DFT results

| Formula | Case | Theory | Remark | Adsorption energy relative to that on the clean surface (positive = destabilized) [eV] |
|---|---|---|---|---|
| N2H4 adsorbed on Ru(10-15) precovered with 1.8 (Cp) per nm² | 1.69 nm² cell | RPBE//rev-vdW-DF2 | the same calculation in rev-vdW-DF2 missed its lab check on clean surfaces; the clean surface's cell may differ in width | 0.56 |
| SiH<sub>2</sub>I adsorbed on I-precovered (5.9 nm⁻²) Si-terminated Mo<sub>3</sub>Si(110) | periodic surface cell of 1.35 square nanometres | rev-vdW-DF2 | this method missed its lab check on clean surfaces; an adsorbed state may be short-lived | 1.64 |
| CO<sub>2</sub> on Ir(211) with 5.5 preadsorbed O atoms per nm² | periodic surface cell of 1.09 square nanometres | RPBE//rev-vdW-DF2 | the same calculation in rev-vdW-DF2 missed its lab check on clean surfaces; it binds differently on the clean surface | 0.19 |